bare Si$_{0.5}$Ge$_{0.5}$(100) slab with surface dimers buckled in a p(2 × 2) pattern, Cl atom (bonded to Al, and to Si of the surface) of intact adsorbed AlCl3, coverage 0.82 × 10¹⁴ cm⁻²
functional: HSE06 ΔSCF on r2SCAN+rVV10 geometries
remark: not checked against measurements; one random arrangement of the alloy
ΔBE(Cl 2p3/2) vs. Cl bonded to Al in AlCl$_{3}$(g): -1.86 eV

bare (1$\bar{1}$02) surface of α-Al$_{2}$O$_{3}$, Cl atom (bonded to Al of the surface) of reacted SiMe3Cl (split into C3H9Si (on O) and Cl (on Al)), coverage 0.82 × 10¹⁴ cm⁻²
functional: r2SCAN ΔSCF on r2SCAN+rVV10 geometries
remark: not checked against measurements; other products may be lower
shift in chlorine 2p3/2 binding energy from that of chlorine bonded to silicon in trimethylchlorosilane (TMCS) vapor: -2.30 eV
initial-state part of the Cl 2p3/2 shift (relative to Cl bonded to Si in gaseous SiMe3Cl): -1.31 eV
final-state (screening) part of the Cl 2p3/2 shift (relative to Cl bonded to Si in gaseous SiMe3Cl): -0.99 eV

bare rutile SnO2(110), Cl atom (bonded to Sn of the surface) of reacted SiMe3Cl (split into C3H9Si (on O) and Cl (on Sn)), coverage 0.78 per nm²
functional: PBEsol ΔSCF on r2SCAN+rVV10 geometries
remark: not checked against measurements; other products may be lower
shift in chlorine 2p3/2 binding energy from that of chlorine bonded to silicon in trimethylchlorosilane (TMCS) vapor: -1.15 eV

amorphous SiO$_{2}$ with 4.1 OH groups/nm², Cl atom (in Cl2Mo; bonded to Mo; Cl-Mo 2.24 Å) of the adsorbed product of the step O-H* + (O)2MoCl3* → (O)3MoCl2* + HCl (earlier: MoCl5 binds at O-H and loses Cl as HCl, then the grafted group loses Cl as HCl to another O-H), coverage 0.69 × 10¹⁴ cm⁻²
functional: r2SCAN ΔSCF on r2SCAN+rVV10 geometries
remark: not checked against measurements; one small patch, and a learned potential made the glass; the surface is metastable, as it has a lower form; the product may have lower forms
ΔBE(Cl 2p3/2) vs. Cl bonded to H in HCl(g): -1.98 eV
initial-state term of ΔE$_{B}$(Cl 2p3/2) relative to Cl attached to H in HCl gas: 0.44 eV
Cl 2p3/2 BE shift due to final-state effects, referenced to Cl bound to H in HCl vapor: -2.42 eV

Mo(110)-(2×1) with 0.5 ML of O in threefold hollow sites, Cl atom (bonded to Ta; Cl-Ta 2.30 Å) of intact adsorbed TaCl5, coverage 0.89 × 10¹⁴ cm⁻²
functional: RPBE ΔSCF on r2SCAN+rVV10 geometries
remark: not checked against measurements; at best metastable, as a reacted form is lower; a charge-transfer final state, so the main line may lie higher
ΔE$_{B}$(Cl 2p3/2) + Φ(adsorbate-free surface), relative to the average over 5 Cl bonded to Ta in gaseous TaCl$_{5}$: -2.22 eV

adsorbate-free cubic-phase TaN(100) with structural distortion, Cl atom (bonded to Ta of the surface) of adsorbed atomic Cl, coverage 0.65 × 10¹⁴ cm⁻²
functional: PBEsol ΔSCF on r2SCAN+rVV10 geometries
remark: not checked against measurements; the thin slab distorts; the surface is metastable, as it has a lower form; the slab is probably too thin, so it may be 0.4 eV off
Cl 2p3/2 binding energy shift relative to Cl bonded to H in gas-phase HCl (work function of the adsorbate-free surface added): -5.47 eV

adsorbate-free W (110) facet, Cl atom (in ClTi; bonded to Ti, and to W of the surface) of the adsorbed product of the step TiCl2* → TiCl* + Cl* (earlier: TiCl4 dissociates at its bond to Cl, then the fragment gives Cl to the face), coverage 0.88 × 10¹⁴ cm⁻²
functional: r2SCAN ΔSCF on r2SCAN+rVV10 geometries
remark: not checked against measurements; the product may have lower forms
Cl 2p3/2 binding energy shift relative to Cl bonded to Ti in gas-phase TiCl$_{4}$ (work function of the adsorbate-free surface added): -2.13 eV
Cl 2p3/2 BE shift, initial-state part (adsorbate-free surface WF added, reference: Cl bonded to Ti in gas-phase TiCl$_{4}$): 0.20 eV
electronic relaxation part of the work-function-corrected chlorine 2p3/2 XPS shift vs. Cl attached to Ti in TiCl$_{4}$ vapour (Φ of the adsorbate-free surface added): -2.33 eV

clean In$_{0.5}$Ga$_{0.5}$As(110) surface, Cl atom (bonded to Ga of the surface) of reacted Si2Cl6 (split into Cl5Si2 (on As) and Cl (on Ga)), coverage 0.69 × 10¹⁴ cm⁻²
functional: HSE06 ΔSCF on r2SCAN+rVV10 geometries
remark: not checked against measurements; the alloy is an ordered stand-in; other products may be lower
ΔBE(Cl 2p3/2) vs. Cl bonded to Si in Si$_{2}$Cl$_{6}$(g): -3.70 eV

amorphous HfO2 with 6.7 F per nm², Cl atom (bonded to Ta; one of 3 alike) of intact adsorbed TaCl5, coverage 0.84 per nm²
functional: HSE06 ΔSCF on r2SCAN+rVV10 geometries
remark: not checked against measurements; one small patch, and a learned potential made the glass; the surface is metastable, as it has a lower form
core-level Cl 2p3/2 binding-energy shift relative to Cl bonded to Ta in gaseous TaCl$_{5}$, a mean over 5 such atoms: -0.36 eV

bare anatase TiO2(101), Cl atom (bonded to Si, and to Ti of the surface) of intact adsorbed Si2Cl6, coverage 0.86 per nm²
functional: PBEsol ΔSCF on r2SCAN+rVV10 geometries
remark: not checked against measurements; at best metastable, as a reacted form is lower
ΔBE(Cl 2p3/2) vs. Cl bonded to Si in Si$_{2}$Cl$_{6}$(g): -0.57 eV

bare Al(111), Cl atom (bonded to Al of the surface) of the adsorbed product of the step BCl3 → BCl2* + Cl*, coverage 0.91 per nm²
functional: r2SCAN ΔSCF on r2SCAN+rVV10 geometries
remark: not checked against measurements; the product may have lower forms
Cl 2p3/2 binding energy shift relative to Cl bonded to B in gas-phase BCl$_{3}$ (work function of the adsorbate-free surface added): -4.75 eV
Cl 2p3/2 BE shift, initial-state part (adsorbate-free surface WF added, reference: Cl bonded to B in gas-phase BCl$_{3}$): -1.92 eV
electronic relaxation part of the work-function-corrected chlorine 2p3/2 XPS shift vs. Cl attached to B in BCl$_{3}$ vapour (Φ of the adsorbate-free surface added): -2.83 eV

AlN (10$\bar{1}$0) face with all top aluminum sites singly occupied by OH and all top nitrogen sites singly occupied by hydrogen, Cl atom (bonded to Si; accepting an H bond from N; one of 2 alike) of intact adsorbed SiH2Cl2, coverage 1.08 × 10¹⁴ cm⁻²
functional: r2SCAN ΔSCF on r2SCAN+rVV10 geometries
remark: not checked against measurements; the surface is metastable, as it has a lower form
ΔBE(Cl 2p3/2) vs. Cl bonded to Si in SiH$_{2}$Cl$_{2}$(g): -3.30 eV
initial-state term of ΔE$_{B}$(Cl 2p3/2) relative to Cl attached to Si in SiH$_{2}$Cl$_{2}$ gas: -1.91 eV
Cl 2p3/2 BE shift due to final-state effects, referenced to Cl bound to Si in SiH$_{2}$Cl$_{2}$ vapor: -1.39 eV